Calculated properties

crystal & space group & functional & result \\
\hline
FrKPo$_{2}$ & P-6m2 & r²SCAN+rVV10 & nearest neighbours (Po–Po) 2.97 Å; nearest neighbours (K–Po) 3.71 Å; nearest neighbours (Fr–Po) 3.95 Å \\
Ni$_{2}$CuAl & P4/mmm & r²SCAN & nearest neighbours (Ni–Al) 2.48 Å; nearest neighbours (Ni–Cu) 2.48 Å \\
Ca$_{3}$Au$_{4}$Sn$_{2}$ & C2/m & r²SCAN & nearest neighbours (Au–Sn) 2.72 Å; nearest neighbours (Ca–Au) 3.08 Å \\
Co$_{8}$Ni & I4/mmm & r²SCAN & nearest neighbours (Co–Co) 2.48 Å; nearest neighbours (Co–Ni) 2.48 Å \\
Tl$_{4}$Ce$_{3}$InSe$_{8}$ & R-3m & r²SCAN+rVV10 & nearest neighbours (In–Se) 2.85 Å; nearest neighbours (Ce–Se) 2.95 Å; nearest neighbours (Tl–Se) 3.28 Å \\
Y3Rh4B4C3 & I4/mmm & r²SCAN & nearest neighbours (B–C) 1.49 Å; nearest neighbours (Rh–B) 2.18 Å; nearest neighbours (Y–C) 2.40 Å \\
Hf$_{2}$MnAl$_{3}$ & P6$_{3}$/mmc & r²SCAN & nearest neighbours (Al–Al) 2.60 Å; nearest neighbours (Mn–Al) 2.62 Å; nearest neighbours (Hf–Al) 3.02 Å \\
AuGeTe$_{4}$ & C2/m & r²SCAN+rVV10 & nearest neighbours (Au–Te) 2.75 Å; nearest neighbours (Ge–Te) 2.87 Å \\
CeNbN$_{3}$ & P2$_{1}$/m & r²SCAN & nearest neighbours (Nb–N) 1.88 Å; nearest neighbours (Ce–N) 2.25 Å \\
Ti3V3Ga2 & Pmm2 & r²SCAN & nearest neighbours (V–V) 2.46 Å; nearest neighbours (Ti–Ti) 2.47 Å; nearest neighbours (Ti–V) 2.48 Å; nearest neighbours (Ti–Ga) 2.74 Å; nearest neighbours (V–Ga) 2.75 Å \\
Hf$_{4}$Ni$_{15}$Sn & P4/mmm & r²SCAN & nearest neighbours (Hf–Ni) 2.59 Å; nearest neighbours (Ni–Ni) 2.60 Å; nearest neighbours (Ni–Sn) 2.61 Å \\
NiIr$_{3}$O$_{6}$ & P2/m & r²SCAN+U & nearest neighbours (Ir–O) 1.86 Å; nearest neighbours (Ni–O) 2.12 Å \\
Cu$_{2}$InTeS$_{2}$ & Cc & r²SCAN & nearest neighbours (Cu–S) 2.25 Å; nearest neighbours (In–S) 2.48 Å; nearest neighbours (Cu–Te) 2.54 Å \\
SrZr2Se4 & Cmcm & r²SCAN+rVV10 & nearest neighbours (Zr–Se) 2.66 Å; nearest neighbours (Sr–Se) 3.06 Å \\
SrIr$_{2}$Zn$_{2}$ & I4/mmm & r²SCAN & nearest neighbours (Ir–Ir) 2.40 Å; nearest neighbours (Ir–Zn) 2.55 Å; nearest neighbours (Sr–Ir) 3.30 Å \\
Rh$_{2}$PdSb & P4/mmm & r²SCAN & nearest neighbours (Rh–Pd) 2.77 Å; nearest neighbours (Rh–Sb) 2.77 Å \\
Fr2FeS2 & Ibam & r²SCAN+rVV10 & nearest neighbours (Fe–S) 2.36 Å; nearest neighbours (Fr–S) 3.46 Å \\
Mn4Se2S3 & C2/m & r²SCAN & nearest neighbours (Mn–S) 2.50 Å; nearest neighbours (Mn–Se) 2.53 Å \\
La$_{2}$IrPt$_{3}$Ga$_{4}$ & P-4m2 & r²SCAN & nearest neighbours (Pt–Ga) 2.51 Å; nearest neighbours (Ir–Ga) 2.52 Å; nearest neighbours (La–Pt) 3.28 Å \\
CoCuSb2 & P-3m1 & r²SCAN & nearest neighbours (Co–Cu) 2.57 Å; nearest neighbours (Co–Sb) 2.57 Å \\
Ba(BF$_{4}$)$_{3}$ & P6$_{3}$/m & r²SCAN & nearest neighbours (B–F) 1.39 Å; nearest neighbours (Ba–F) 2.67 Å \\
CuMgSnS$_{4}$ & Imma & r²SCAN & nearest neighbours (Cu–S) 2.27 Å; nearest neighbours (Sn–S) 2.53 Å; nearest neighbours (Mg–S) 2.55 Å \\
Rh$_{2}$CuZn$_{6}$ & C2/m & r²SCAN & nearest neighbours (Cu–Zn) 2.56 Å; nearest neighbours (Zn–Zn) 2.56 Å; nearest neighbours (Rh–Zn) 2.58 Å \\
CsTlMn2Br6 & C2/c & r²SCAN+U+rVV10 & nearest neighbours (Mn–Br) 2.47 Å; nearest neighbours (Tl–Br) 3.23 Å; nearest neighbours (Cs–Br) 3.62 Å \\
TiW$_{2}$Ru$_{5}$B$_{2}$ & P4/mbm & r²SCAN & nearest neighbours (Ru–B) 2.14 Å; nearest neighbours (Ti–Ru) 2.56 Å; nearest neighbours (W–B) 2.60 Å \\
Y$_{2}$NbMnSi$_{2}$ & P-4m2 & r²SCAN & nearest neighbours (Mn–Si) 2.65 Å; nearest neighbours (Nb–Si) 2.65 Å; nearest neighbours (Y–Si) 2.96 Å \\
K$_{2}$Pt(CN)$_{6}$ & P-31m & r²SCAN & nearest neighbours (C–N) 1.16 Å; nearest neighbours (Pt–C) 2.01 Å; nearest neighbours (K–N) 2.85 Å \\
Au$_{3}$GaSn & C2/m & r²SCAN & nearest neighbours (Au–Ga) 2.56 Å; nearest neighbours (Au–Sn) 2.80 Å \\
Zr$_{2}$IrPtCu$_{2}$Al$_{2}$ & P-4m2 & r²SCAN & nearest neighbours (Cu–Al) 2.72 Å; nearest neighbours (Ir–Al) 2.72 Å; nearest neighbours (Zr–Cu) 2.73 Å; nearest neighbours (Zr–Ir) 2.73 Å; nearest neighbours (Zr–Pt) 2.74 Å \\
Ni$_{2}$Au$_{2}$Zn$_{3}$ & C2/m & r²SCAN & nearest neighbours (Zn–Zn) 2.45 Å; nearest neighbours (Ni–Ni) 2.53 Å; nearest neighbours (Ni–Zn) 2.58 Å; nearest neighbours (Au–Zn) 2.63 Å \\
Y$_{5}$Co$_{19}$ & R-3m & r²SCAN & nearest neighbours (Co–Co) 2.37 Å; nearest neighbours (Y–Co) 2.89 Å \\
K$_{2}$Bi$_{8}$Se$_{13}$ & C2/m & r²SCAN+rVV10 & nearest neighbours (Bi–Se) 2.71 Å; nearest neighbours (K–Se) 3.30 Å \\